Simulation summary

crystal & symmetry & case & functional & remark & result \\
\hline
Al(CH3)2 adsorbed on Al-terminated θ-CuAl2(001) precovered with 3.8 (Cp) per nm² & - & 1.83 nm² surface supercell & optB88-vdW//rev-vdW-DF2 & the same calculation in rev-vdW-DF2 missed its lab check on clean surfaces; the surface itself rearranges; an adsorbed state may be short-lived; the search may have missed a lower arrangement of the layer; the clean surface's cell may differ in width & adsorption energy difference from the bare surface (positive if weaker) 0.58 eV \\
amorphous In-Ga-Zn oxide (In:Ga:Zn = 1:3:6) & - & O atom (bonded to 2 In, 1 Ga and 1 Zn; 2.68 Å from the defect) at an O vacancy holding two H (charge 0; as two H on metals; the missing O was bonded to 3 In and 1 Zn; nearest metals Zn at 2.3 Å, In at 2.3 Å, In at 2.4 Å, In at 2.5 Å and In at 3.0 Å) & HSE06 on r2SCAN geometries & such values missed their lab check; a learned potential made the glass & oxygen-17 quadrupolar coupling C_Q 2.89 MHz \\
wurtzite AlN & - & pair made of titanium on the aluminum site and yttrium on the aluminum site, charge -1, spin 1, about Cs symmetry, nucleus: Al with 4 N at 1.83 to 1.91 Å, 3.17 Å from the atom with the most spin, mean of 2 alike & PBEsol on HSE06 geometries & - & ²⁷Al nuclear quadrupole coupling constant (NQCC) -3.42 MHz; atomic spin population (Voronoi partitioning) 0.016 electrons \\
interfacial Cu at coincident Mo(110)/3C-SiC(111) (Si-terminated) & - & 0.84 nm² of interface per solute atom, surface cell ratio 6:5, relative rotation 19.5°, residual SiC strain 2.3% / 0.2% & RPBE & the same calculation in r2SCAN missed its lab check; an idealized interface, with no sites tried inside the SiC; includes a transfer of charge that parted faces wouldn't have & change in ideal work of separation per segregant atom, Rice-Wang thermodynamic model, segregant on the SiC fracture surface (negative if embrittling) -0.56 eV \\
interstitial H in amorphous In-Sn-O with an In/Sn atomic ratio of 5/1 & - & - & HSE06 & a learned potential made the glass; not checked against measurements; in r2SCAN it would probably ionise first at most sites; a larger cell would probably lower r2SCAN's barrier at some sites & SD over sites of the lowest one-hop barrier, H moving among the metal atoms, q = -1 0.47 eV \\
one H atom on free-standing monolayer h-BN with a six-atom hole (one ring) whose 6 rim atoms each carry one H & - & - & HSE06-D3(BJ) on r2SCAN+rVV10 geometries & barely checked against measurements & adsorption energy at the most favorable site (isolated-atom reference, positive if exothermic) 0.29 eV; adsorption energy vs ½ H$_2$ at the lowest-energy site 1.97 eV; relative stability vs an adatom on the pristine sheet at the deepest site (negative = more stable) -0.26 eV \\
orthorhombic Ni$_2$Si & Pnma & unsupported Ø 0.47 nm nanowire with [100] axial orientation, made, 8 atoms/cell, cell formula Ni$_5$Si$_3$, 300 K, I ∥ wire axis & PBEsol on rescaled r2SCAN geometries & not checked against measurements; functionals differ widely on its moments & ballistic conductance 1.43 G₀; Sharvin conductance per unit area 0.643 ×10¹⁵ S/m²; per-area ballistic conductance ratio (G/A)/(G/A)_bulk 0.938; conductivity relative to bulk at the same constant relaxation time 0.591; ratio of majority-spin to total ballistic conductance 57 % \\
a-InGaZnO (In:Ga:Zn = 2:1:2) & - & Zn atom (bonded to 4 O; 2.61 Å from the defect) at an O vacancy (charge +2; the missing O was bonded to 2 In and 1 Zn; nearest metals In at 2.3 Å, Zn at 2.6 Å, Zn at 2.8 Å, In at 2.9 Å and Zn at 3.2 Å) & r2SCAN & such values missed their lab check; a learned potential made the glass; the sign means little, as η is near 1 & QCC C_Q for Zn-67 18.7 MHz; η$_Q$ 0.98 \\
c-Si & - & pair made of a gold substitutional and a germanium substitutional, charge +1, spin 1, about Cs symmetry, nucleus: Au with 3 Si at 2.43 Å and 1 Ge at 2.57 Å, part of the defect and with the most spin & HSE06 & the ground state is unsure & atomic spin population (Voronoi partitioning) 0.345 electrons; s-orbital spin population in the atom's PAW sphere -0.007 electrons; integrated p spin density inside the atomic PAW sphere 0.172 electrons; atomic d spin population ρ$_d$ (PAW sphere) 0.061 electrons \\
rutile (TiO$_2$) & - & nickel on the titanium site, N↑ − N↓ equivalent to 1 μB at q = +1 and 0 μB at q = 0 & DD-r2SCAN & one charge is never the lowest (negative U); the spin is unsure; the same atoms are lower as another defect; depends on the cell's size; such barriers missed their lab check, and real ones can be far lower & ΔE$_b$ for electron capture, q = +1 (classical, from potential energy curves along the configuration coordinate) 1.61 eV \\
Mo & Im-3m & Ru-N pair (Ru on Mo's site and interstitial N), 108-site supercell, 4.84 Å apart, sharing 1 host neighbour, N beside 6 Mo & r2SCAN & not checked against measurements; the interaction reaches far, so further shells and periodic images may matter & pair binding energy (positive when binding is favorable) 0.207 eV \\
a 4-layer stack of GaSe in AbbA CaaC AccA CbbC stacking & - & sites lettered from the bottom, anions in capitals & HSE06 on r2SCAN+rVV10 geometries & not checked against measurements & VBM with respect to the top-side vacuum level (at 0.08 of the way from Γ to M) -5.744 eV; layer 1 character of the valence-band maximum (bottom layer = 1) 14 %; layer 2 character of the valence-band maximum (bottom layer = 1) 36 %; layer 3 character of the valence-band maximum (bottom layer = 1) 36 %; layer 4 character of the valence-band maximum (bottom layer = 1) 14 %; conduction band edge at Γ with respect to the vacuum level above the slab -3.609 eV \\
clean iridium (111) surface & - & ordered monolayer of the alcohol C8H18O (R-OH → RO* + ½ H2, R = octyl), areal density 3.93 nm⁻², 1-molecule supercell & r2SCAN+rVV10 on rev-vdW-DF2 geometries & not checked against measurements & work function of the bare surface 5.64 eV \\
Ga-Zn-O in the amorphous phase (Ga:Zn at. ratio 2:1) & - & Ga atom (with a share of the trapped electrons; neighbours O at 1.88 and 1.89 Å; nearest metal Ga at 2.59 Å; 4.17 Å from the defect) at interstitial H (charge -1; as a hydroxyl; nearest metals Ga at 2.2 Å, Ga at 2.2 Å, Zn at 2.4 Å, Ga at 2.9 Å and Ga at 3.1 Å) & HSE06 on r2SCAN geometries & such values missed their lab check; a learned potential made the glass; metals trap two of the electrons & gallium-71 quadrupolar coupling C_Q 51.9 MHz; η$_Q$ 0.58 \\
4H-SiC & P6$_3$mc & pair made of arsenic on the silicon site and beryllium on the silicon site, most stable geometry for each charge state & DD-r2SCAN & not checked against measurements & lowest principal value of the force dipole tensor at defect charge q = -1, Fermi level at the top of the valence band (positive when it dilates the crystal) 0.0 eV; elastic dipole P$_{mid}$ (intermediate eigenvalue, positive for outward expansion of the crystal), charge -1, E$_F$ = VBM 0.1 eV; elastic dipole tensor, max. principal value (q = -1, E$_F$ at VBM, > 0 for expansion) 4.2 eV \\
baddeleyite-type HfO$_2$ & - & pair made of silicon on the hafnium site and tungsten on the hafnium site, net spin moment: 1 μB for charge +1, 2 μB for charge 0, metastable defect configuration for charge +1 & HSE06 & such values missed their lab check & full width at half maximum of the emission band at 0 K for electron capture at charge +1 0.53 eV \\
the second intermediate in the aqueous cleavage of the Si-O bond of Si(OSi(OH)3)F2-OSi(OH)3 (a cluster model of SiO2) by acid hydrolysis with H3O⁺ & - & 3 further explicit waters, etchant at 1 mol/L, associative path; at this point: adduct & ωB97M-V/SMD//B3LYP-D4 & - & Wiberg bond order between the central Si and the leaving O 0.45; IAO-derived charge of the silicon center 2.02 e; IAO-derived partial atomic charge on the O being displaced -0.85 e \\
amorphous In-Zn oxide (In:Zn = 5:1) & - & In atom (bonded to 5 O; 2.84 Å from the defect) at interstitial H (charge -1; as H on metal; nearest metals In at 1.8 Å, In at 2.2 Å, In at 2.8 Å, In at 3.0 Å and In at 3.3 Å) & r2SCAN & such values missed their lab check, which had only other elements; a learned potential made the glass; the structure isn't a minimum in HSE06; usually not the lowest form at this charge & ¹¹⁵In nuclear quadrupole coupling constant (C_Q) 269 MHz; η$_Q$ 0.38 \\
PtAl2 & Fm-3m & free-standing 0.56 nm diameter [110] nanowire, 6 atoms per repeat, as Al4Pt2, 300 K, current along the wire & PBEsol + non-self-consistent spin-orbit coupling on rescaled r2SCAN geometries & not checked against measurements; partly reconstructed from the ideal cut & ballistic conductance 3.21 G₀; Sharvin conductance per unit area 1.01 ×10¹⁵ S/m²; per-area ballistic conductance ratio (G/A)/(G/A)_bulk 1.18; conductivity relative to bulk at the same constant relaxation time 0.779 \\
wurtzite GaN & P6$_3$mc & pair made of tin on the gallium site and the gallium vacancy, charge +1, spin 3/2, about Cs symmetry, nucleus: Sn with 4 N at 1.99 to 2.08 Å, part of the defect, 4.67 Å from the atom with the most spin & r2SCAN on HSE06 geometries & the ground state is unsure; the isotropic part lacks core polarization & ¹¹⁹Sn isotropic hyperfine parameter 27.1 MHz; axial component b of the tin-119 hyperfine tensor (A∥ = A$_{iso}$ + 2b) 0.78 MHz \\
gaseous InCl2(NSi2H6) & - & name: dichloro(disilylamido)indium & G0W0@ωB97X-D3(BJ)//ωB97X-D3(BJ) & - & binding energy of occupied level 1, counted from the highest, with levels of like energy grouped 10.3 eV \\
cubic AlAs & F$\bar{4}$3m & struck As lattice atom, 144-atom simulation box at 0 K, individual trajectory at recoil energy 46.9 eV, 4 bonded Al neighbours, impulse along [-0.08 -1 -0.75] at 33° to the direction towards one of them, As atom 4.0 Å forward along the recoil axis and 0.6 Å off it & r2SCAN molecular dynamics & - & recoil atom kinetic energy after 60.4 fs 2.06 eV; recoil atom kinetic energy after 88.87 fs 1.26 eV; recoil atom kinetic energy after 134.5 fs 1.73 eV; recoil atom kinetic energy after 202.69 fs 0.09 eV; recoil atom kinetic energy after 299.7 fs 0.30 eV; recoil atom kinetic energy after 451.07 fs 0.24 eV \\
gaseous SnMe3Cl & - & name: chlorotrimethyltin & binary-encounter-Bethe (BEB) theory on G0W0 levels//ωB97X-D3(BJ) & not checked against measurements & Maxwellian electron-impact ionization rate coefficient at T$_e$ = 2 eV 4e-16 m³/s; Maxwellian electron-impact ionization rate coefficient at T$_e$ = 3 eV 3.5e-15 m³/s; Maxwellian electron-impact ionization rate coefficient at T$_e$ = 5 eV 2.4e-14 m³/s; Maxwellian electron-impact ionization rate coefficient at T$_e$ = 10 eV 1.3e-13 m³/s \\
zinc-blende GaAs & F-43m & Ga on As's site next to Te on As's site, charge 0, spin 1/2, about Cs symmetry, nucleus: As with 4 Ga at 2.43 to 2.49 Å, 3.96 Å from the atom with the most spin, mean of 2 alike & r2SCAN on HSE06 geometries & the isotropic part lacks core polarization; in a test radical the isotropic part was over 25% off the all-electron value & isotropic part of the ⁷⁵As hyperfine interaction 34.4 MHz; ⁷⁵As anisotropic hyperfine constant b (A∥ = a + 2b) 10.6 MHz \\
a-InGaZnO (In:Ga:Zn = 2:3:1) & - & In atom (bonded to 6 O at 2.07 to 2.43 Å), quenched sample no. 6, free of defects & HSE06 on r2SCAN geometries & such values missed their lab check, which had only other elements; a learned potential made the glass & ¹¹⁵In nuclear quadrupole coupling constant (C_Q) -323 MHz \\
reaction of HF with SiH$_2$(OH)(GeH$_3$) in water to give SiHF(OH)(GeH$_3$) and H$_2$ & - & purely implicit solvation in pure water, undissociated molecules at 1 M & PBE0-D3(BJ)/SMD//B3LYP-D4 & checked against only a few measurements; the continuum hydrates HF too weakly & free energy of reaction ΔG$_r$ (T = 25 °C) -104.3 kJ/mol \\
Si$_2$H$_6$* → SiH$_3$SiH$_2$* + H* on Br-precovered, Si-terminated tetragonal MoSi$_2$(112) (6.5 Br/nm²) & - & 1.24 nm² surface supercell & harmonic transition-state theory on RPBE//rev-vdW-DF2 & the layer has a lower arrangement that the search missed; the surface itself rearranges & decadic logarithm of the reactive sticking coefficient at 300 °C in the absence of blocking by the layer -23.0 \\
bimolecular gas-phase exchange ZrF$_4$ + SiH$_2$Cl$_2$ → ZrHF$_3$ + SiHCl$_2$F & - & - & PBE0-D3(BJ)//ωB97X-D3(BJ) & not checked against measurements & TS enthalpy at 298 K relative to separated reactants (singlet pathway, step 1 of 2) 68.8 kJ/mol \\
cubic BP & - & tellurium on the phosphorus site & r2SCAN & - & Bader charge on Te for defect charge state q = +1 0.00 e \\
cubic Ni & Fm$\bar{3}$m & interstitial phosphorus (P$_{i}$) diffusion, ferromagnetic state & r2SCAN + harmonic transition-state theory on rescaled RPBE geometries and vibrations & not checked against measurements; this functional tends to overestimate metals' moments; most of the impurity would be trapped at vacancies, so a measured diffusivity would be lower & log₁₀[D(100 °C)/(m² s⁻¹)] -20.5; log₁₀[D(400 °C)/(m² s⁻¹)] -13.8; log₁₀[D(800 °C)/(m² s⁻¹)] -10.7; apparent activation energy of the diffusion coefficient at 400 °C 1.11 eV; log10 of the diffusion pre-exponential factor D$_0$ (m²/s) at 400 °C -5.5 \\
hexagonal MoC & P$\bar{6}$m2 & vacancy-mediated migration of gold, substituting for C, as a complex with a vacant C site & r2SCAN & not checked against measurements; an upper bound; activation energies built on it missed their lab check & migration barrier within the (001) plane 3.26 eV; upper bound on the migration barrier for three-dimensional diffusion 4.30 eV; energy of the highest solute–vacancy exchange transition state above the lowest-energy solute–vacancy pair 1.90 eV \\
amorphous In-Zn oxide (In:Zn = 2:1) & - & O atom (bonded to 4 In; 2.62 Å from the defect) at interstitial H (charge -1; as H on metal; nearest metals In at 1.8 Å, In at 1.9 Å, In at 3.0 Å, In at 3.4 Å and Zn at 3.7 Å) & r2SCAN & such values missed their lab check; a learned potential made the glass; usually not the lowest form at this charge; includes a lasting rearrangement of the glass & oxygen-17 quadrupolar coupling C_Q -1.29 MHz; η$_Q$ 0.44 \\